HSE06 predicts that defect complex of N_O and F near the interface of amorphous SiO2 on amorphous InGaZnO4 (6.5 Å into the amorphous InGaZnO4 from interface 1) (remark: one site in one model; its depth differs with its charge) has a net spin moment (charge state -1) of 1 μB and a largest Hirshfeld spin of one atom, on N (charge state -1) of 0.81 μB.